Simulation summary

compound	symmetry	system	theory	magnetic moment [μB/atom]
CoNi4	Immm	in the RuNi4 lattice	vdW-DF2	0.83
Fe3Ru4Si	I4/mmm	-	HISS	0.00
Fe9Al8In4	P1	(100) biaxial strain, ε = +0.75%	PBEsol	0.75
FeCoPd4Pt10	C2/m	-	r²SCAN	0.53